Task: estimate the PBEsol result for Sb substituting for Mo (site 1 of 3) in WMo3SSe7 (Pm) (1 in 12) (remark: doubtful: it includes the strain energy of another functional's geometry).
Answer: ΔE$_{sub}$ 4.69 eV

Task: estimate the HSE06 result for Cd substituting for Mg (CdMg) in MgScCu$_{2}$ (No. 225) (1-in-8 replacement).
Answer: ΔE$_{sub}$ -0.07 eV